Calculated properties

triclinic BaHgGe2O6 (P-1); r²SCAN; E_form -1.85 eV atom⁻¹
orthorhombic MgAu3Al5 (Imm2); r²SCAN; E_form -0.47 eV atom⁻¹